First-principles data

Within PBEsol ΔSCF on r²SCAN+rVV10 geometries, a Cl atom (bonded to 3 Mo of the surface; one of 3 alike) of reacted NbCl5 (split into Cl2Nb (on Mo) and 3 × Cl (on Mo)) on clean (110) surface of molybdenum (coverage 0.89 per nm²) (remark: its lab check passed, but had no case like this; other products may be lower) is found to have a Cl 2p3/2 BE (vs. EF, one-point calibration to experiment) of 199.46 eV.

Within PBEsol ΔSCF on r²SCAN+rVV10 geometries, a Cl atom (in BCl2; bonded to B; one of 2 alike) of reacted BCl3 (split into CH3BCl2 (with CH3 from the slab, with no bond to the surface) and Cl (on Si)) on amorphous SiO2 with 2.1 OSiMe3 and 2.1 OH per nm² (coverage 0.69 per nm²) (remark: its lab check passed, but had no case like this; one small patch, and a learned potential made the glass; the surface is metastable, as it has a lower form; other products may be lower) is found to have a binding energy Eb of the chlorine 2p3/2 level with respect to the vacuum level of the surface without adsorbates (calibrated to one measured line) of 205.04 eV.

A Cl atom (bonded to Si; accepting an H bond from N; one of 2 alike) of intact adsorbed SiH2Cl2 on AlN(10-10), with one NH2 on each top Al and one H on each top N (coverage 1.08 per nm²) was studied in HSE06 ΔSCF on r²SCAN+rVV10 geometries (remark: its lab check passed, but had no case like this; partly dissociated, with a bond stretched by over 18%), where its binding energy Eb of the chlorine 2p3/2 level with respect to the vacuum level of the surface without adsorbates (calibrated to one measured line) equals 201.63 eV.

Within PBEsol ΔSCF on r²SCAN+rVV10 geometries, a Cl atom (bonded to 2 Zn of the surface) of reacted HCl (split into Cl (on Zn) and H (on O)) on bare (10-10) facet of hexagonal wurtzite ZnO (coverage 0.75 per nm²) (remark: its lab check passed, but had no case like this; other products may be lower) is found to have a binding energy Eb of the chlorine 2p3/2 level with respect to the vacuum level of the surface without adsorbates (calibrated to one measured line) of 203.79 eV.

A Cl atom (bonded to 3 Pt of the surface) of the adsorbed product of the step WCl5 → WCl4* + Cl* on bare Pt(111) (coverage 0.94 per nm²) was studied in PBEsol ΔSCF on r²SCAN+rVV10 geometries (remark: its lab check passed, but had no case like this; the program warned about the relaxation's electronic state; the product may have lower forms), where its Cl 2p3/2 BE (vs. EF, one-point calibration to experiment) equals 198.56 eV.

Within PBEsol ΔSCF on r²SCAN+rVV10 geometries, a Cl atom (in BCl2; bonded to B) of the adsorbed product of the step BCl3 → BCl2* + Cl* on clean (111) surface of copper (coverage 1.14 per nm²) (remark: its lab check passed, but had no case like this; the product may have lower forms) is found to have a Cl 2p3/2 BE (vs. EF, one-point calibration to experiment) of 199.02 eV.

A Cl atom (in Cl3Si; bonded to Si; one of 2 alike) of the adsorbed product of the step Si2Cl6 → SiCl3* + SiCl3* (SiCl3 = trichlorosilyl) on TiN(100) (clean surface) (coverage 0.86 per nm²) was studied in RPBE ΔSCF on r²SCAN+rVV10 geometries (remark: its lab check passed, but had no case like this; the product may have lower forms; a charge-transfer final state, so the main line may lie higher), where its Cl 2p3/2 BE (vs. EF, one-point calibration to experiment) equals 199.82 eV.

A Cl atom (in Cl2P; bonded to P, and to Zr of the surface; one of 2 alike) of reacted PCl3 (split into Cl2P (on O and Zr) and Cl (on Zr)) on clean monoclinic ZrO2(-111) surface (coverage 0.75 per nm²) was studied in PBEsol ΔSCF on r²SCAN+rVV10 geometries (remark: its lab check passed, but had no case like this; other products may be lower), where its binding energy Eb of the chlorine 2p3/2 level with respect to the vacuum level of the surface without adsorbates (calibrated to one measured line) equals 204.67 eV.

Within r²SCAN ΔSCF on r²SCAN+rVV10 geometries, a Cl atom (bonded to W; Cl-W 2.36 Å) of intact adsorbed WCl5 on clean CoSi2(111) with the surface stacking sequence Si/Co/Si (coverage 0.91 per nm²) (remark: its lab check passed, but had no case like this; may be in another magnetic state; at best metastable, as a reacted form is lower; a charge-transfer final state, so the main line may lie higher) is found to have a Cl 2p3/2 BE (vs. EF, one-point calibration to experiment) of 197.03 eV.

Within HSE06 ΔSCF on r²SCAN+rVV10 geometries, a Cl atom (in ClH2Si; bonded to Si; accepting an H bond from O) of reacted SiH2Cl2 (split into ClH3OSi (with OH from the slab, with no bond to the surface) and Cl (on Al)) on (0001) face of alpha-phase Al2O3, hydroxylated to 5.1 terminally bound and 5.1 bridge-bonded OH per nm² (coverage 0.73 per nm²) (remark: its lab check passed, but had no case like this; other products may be lower) is found to have a binding energy Eb of the chlorine 2p3/2 level with respect to the vacuum level of the surface without adsorbates (calibrated to one measured line) of 205.26 eV.

Within r²SCAN ΔSCF on r²SCAN+rVV10 geometries, a Cl atom (bonded to Si of the surface) of reacted PCl3 (split into Cl2P (on Si) and Cl (on Si)) on Si(100)-(2×1), with one OH and one H on each dimer, and every OH on the same side of the row (coverage 0.85 per nm²) (remark: its lab check passed, but had no case like this; the surface is metastable, as it has a lower form; other products may be lower) is found to have a binding energy Eb of the chlorine 2p3/2 level with respect to the vacuum level of the surface without adsorbates (calibrated to one measured line) of 203.90 eV.

Within PBEsol ΔSCF on r²SCAN+rVV10 geometries, a Cl atom (bonded to Si; one of 2 alike) of intact adsorbed SiMeCl3 on Ru(0001), with a quarter layer of O in hcp hollows (2×2) (coverage 0.99 per nm²) (remark: its lab check passed, but had no case like this; at best metastable, as a reacted form is lower; the hole is probably overscreened in this small cell; a charge-transfer final state, so the main line may lie higher) is found to have a Cl 2p3/2 BE (vs. EF, one-point calibration to experiment) of 200.31 eV.

Within r²SCAN ΔSCF on r²SCAN+rVV10 geometries, a Cl atom (bonded to Ga, and to Ni of the surface) of intact adsorbed GaCl3 on pristine (010) facet of Pnma NiSi (smallest lattice constant b) (coverage 0.89 per nm²) (remark: its lab check passed, but had no case like this; the thin slab distorts; the surface is metastable, as it has a lower form; partly dissociated, with a bond stretched by over 18%; at best metastable, as a reacted form is lower) is found to have a Cl 2p3/2 BE (vs. EF, one-point calibration to experiment) of 198.56 eV.

An added Cl atom (bonded to 1 Si at 2.01 Å; 5.5 Å into the amorphous SiO2 from the interface at the Si face (0001) of 4H-SiC) at a Si dangling bond (backed by three O) with added Cl (charge 0; 5.0 Å into the amorphous SiO2 from the interface at the Si face (0001) of 4H-SiC) in a stack of SiO2 on the basal planes of 4H-SiC was studied in r²SCAN ΔSCF on HSE06 geometries (remark: atoms' shifts narrowly missed their lab check; one small model of the interface), where its Cl 2p3/2 XPS peak position in binding energy (4H-SiC VBM at zero, calibrated to one measured peak) equals 198.49 eV.

Within r²SCAN ΔSCF on r²SCAN+rVV10 geometries, a Cl atom (bonded to Si; one of 2 alike) of intact adsorbed Si2Cl6 on clean (110) surface of tungsten (coverage 0.88 per nm²) (remark: its lab check passed, but had no case like this; at best metastable, as a reacted form is lower; a charge-transfer final state, so the main line may lie higher) is found to have a Cl 2p3/2 BE (vs. EF, one-point calibration to experiment) of 200.66 eV.

Within PBEsol ΔSCF on r²SCAN+rVV10 geometries, a Cl atom (bonded to Zr) of intact adsorbed ZrCl4 on amorphous HfO2 with 6.7 F per nm² (coverage 0.84 per nm²) (remark: its lab check passed, but had no case like this; one small patch, and a learned potential made the glass; the surface is metastable, as it has a lower form; a bond of the surface opens) is found to have a binding energy Eb of the chlorine 2p3/2 level with respect to the vacuum level of the surface without adsorbates (calibrated to one measured line) of 204.72 eV.

A Cl atom (in Cl2MoO; bonded to Mo, and to Ti of the surface; Cl-Mo 2.41 Å, Cl-surface Ti 2.46 Å) of reacted MoOCl4 (split into Cl2Mo (on Si and Ti), O (on Si and Ti) and 2 × Cl (on Ti)) on TiSi2(001) (Strukturbericht C54, clean surface) (coverage 0.64 per nm²) was studied in RPBE ΔSCF on r²SCAN+rVV10 geometries (remark: its lab check passed, but had no case like this; the thin slab distorts; the surface is metastable, as it has a lower form; other products may be lower), where its Cl 2p3/2 BE (vs. EF, one-point calibration to experiment) equals 198.99 eV.

A Cl atom (in Cl3OW; bonded to W) of reacted WOCl4 (split into Cl3OW (on Co) and Cl (on Co)) on clean (0001) surface of cobalt (coverage 1.19 per nm²) was studied in RPBE ΔSCF on r²SCAN+rVV10 geometries (remark: its lab check passed, but had no case like this; other products may be lower), where its Cl 2p3/2 BE (vs. EF, one-point calibration to experiment) equals 198.34 eV.

Within PBEsol ΔSCF on r²SCAN+rVV10 geometries, a Cl atom (in Cl4MoO; bonded to Mo) of reacted MoOCl4 (split into Cl4Mo (on N and Ta) and O (on Ta)) on TaN(100) (cubic, clean, distorted) (coverage 0.65 per nm²) (remark: its lab check passed, but had no case like this; the thin slab distorts; the surface is metastable, as it has a lower form; the slab is probably too thin, so it may be 0.4 eV off; other products may be lower) is found to have a Cl 2p3/2 BE (vs. EF, one-point calibration to experiment) of 197.40 eV.

Within HSE06 ΔSCF on r²SCAN+rVV10 geometries, a Cl atom (bonded to 3 La of the surface) of reacted SiMe3Cl (split into C3H9Si (on O) and Cl (on La)) on bare hexagonal La2O3(0001) (coverage 0.83 per nm²) (remark: its lab check passed, but had no case like this; other products may be lower; a little less sure, as it converged slowly) is found to have a binding energy Eb of the chlorine 2p3/2 level with respect to the vacuum level of the surface without adsorbates (calibrated to one measured line) of 202.37 eV.

A Cl atom (bonded to B; Cl-B 1.90 Å; one of 2 alike) of intact adsorbed BCl3 on GaAs(110) (clean surface) (coverage 0.74 per nm²) was studied in r²SCAN ΔSCF on r²SCAN+rVV10 geometries (remark: its lab check passed, but had no case like this), where its binding energy Eb of the chlorine 2p3/2 level with respect to the vacuum level of the surface without adsorbates (calibrated to one measured line) equals 204.26 eV.

A surface Cl atom (bonded to Al of the adsorbate; 0.4 Å below the adsorbate-free surface's top heavy atom) beside reacted AlMe2Cl (split into CH3AlCl2 (with Cl from the slab, on Cl) and CH3 (on Si)) on Si0.5Ge0.5(100)-(2×1), with one Cl on each dimer atom (coverage 0.82 per nm²) was studied in r²SCAN ΔSCF on r²SCAN+rVV10 geometries (remark: its lab check passed, but had no case like this; one random arrangement of the alloy; other products may be lower), where its binding energy Eb of the chlorine 2p3/2 level with respect to the vacuum level of the surface without adsorbates (calibrated to one measured line) equals 204.14 eV.

Within LAK ΔSCF on r²SCAN geometries, an added Cl atom (bonded to 1 Ta at 2.48 Å and 2 Hf at 2.52 to 2.56 Å; 2.2 Å into the monoclinic HfO2(001) from the electrode's outer plane) at Cl on O's site (2.2 Å into the monoclinic HfO2(001) from the electrode's outer plane) in a stack of metal-insulator-metal stack (monoclinic HfO2(001), TaN(001) electrodes) (remark: atoms' shifts narrowly missed their lab check; one small model of the interface; the stack has a lower, rebuilt form; the oxide's binding energies are probably too high) is found to have a Fermi-level-referenced Cl 2p3/2 binding energy (calibrated with one measured line) of 201.12 eV.

A Cl atom (bonded to In, and to Ir of the surface; one of 2 alike) of intact adsorbed InCl3 on clean (111) surface of iridium (coverage 0.98 per nm²) was studied in RPBE ΔSCF on r²SCAN+rVV10 geometries (remark: its lab check passed, but had no case like this; at best metastable, as a reacted form is lower), where its Cl 2p3/2 BE (vs. EF, one-point calibration to experiment) equals 197.87 eV.